## Ag15ZnIn4 (space group P4/mmm, #123)
r²SCAN results
absorption of a small sphere in water (400 to 700 nm): 21 μm²/μm³
absorption of a small sphere in water (700 to 1350 nm): 1.6 μm²/μm³